DFT results

We ran harmonic transition-state theory on r2SCAN+rVV10//rev-vdW-DF2 on the elementary step CH2CHCHC* + * → CHCHCHC* + H* on Pt(111) (remark: the same calculation in rev-vdW-DF2 missed its lab check on barriers) and found that its lg(k_fwd/s⁻¹) at 200 °C is 4.1, its lg(k_fwd/s⁻¹) at 300 °C is 5.8, its lg(k_fwd/s⁻¹) at 400 °C is 7.0 and its log10 of the reverse rate constant in s⁻¹ at 300 °C, per site at unit coverages is 6.1.
When CH3CH2I* → CH3CHI* + H* on Rh(111) at a MeCp precoverage of 1.9 nm⁻² (1.57 nm² cell) is calculated with harmonic transition-state theory on optB88-vdW//rev-vdW-DF2 (remark: the same calculation in rev-vdW-DF2 missed its lab check on clean surfaces' barriers; only an estimate, as no saddle converged; further bonds break past the saddle), the lg(k_fwd/s⁻¹) at 200 °C is 6.0, the lg(k_fwd/s⁻¹) at 300 °C is 7.1 and the lg(k_fwd/s⁻¹) at 400 °C is 7.8.